Calculated properties

[GGA-PBEsol] single Mg atom adsorbed on W(211): nearest-neighbor W distance at the saddle point of the minimum-barrier hop = 2.83 Å, height above the topmost atom of the clean surface at the saddle point of the lowest-barrier hop = 1.65 Å, Bader charge at the transition state for the most favourable hop = 1.13 e, unsigned Hirshfeld spin moment of the adatom in the transition state for the easiest hop = 0.00 μB